Simulation summary

Task: estimate the transition-state theory on rev-vdW-DF2//r²SCAN+rVV10 result for the reaction [C5H9O2]* + Ru(EtCp)2 → EtCp* + [C5H9O2]Ru(EtCp) (Ru(EtCp)2 = bis(ethylcyclopentadienyl)ruthenium) at a full inhibitor layer of pivalic acid (bound by tBuCOOH + OH* → C5H9O2* + H2O; 0.7 per nm²) on SiOCH, modeled as methylated amorphous SiO2 with 2.8 Si-CH3 and 1.4 OH per nm² (1.45 nm² periodic slab, gas held at 10 Pa) (remark: not checked against measurements; a higher saddle may lie on the way; from a constrained structure, not a true saddle; one patch of a glass that a learned potential made; the slab may have a lower form; with estimated vibrations).
Answer: log10 of the site-normalized net reaction rate in s⁻¹ at 150 °C, with competing channels neglected -43.3, log10 of the site-normalized net reaction rate in s⁻¹ at 250 °C, with competing channels neglected -35.3 and log10 of the site-normalized net reaction rate in s⁻¹ at 350 °C, with competing channels neglected -29.8

Q: What does HSE06 (relaxed in HSE06) give for one Cl atom replacing one O atom in a-InGaZnO4 at a reduced density of 5.24 g/cm³ (O site, d(O–Zn) = 2.02, 2.04 Å and d(O–In) = 2.22, 2.23 Å in the defect-free cell, EF = E_CBM, chemical potentials from ½Cl2 and ½O2) (remark: a learned potential made the glass; not checked against measurements; one site in one model)?
A: The charged-state formation energy (q = +1) is 1.23 eV and the charged-state formation energy (q = -1) is 2.33 eV.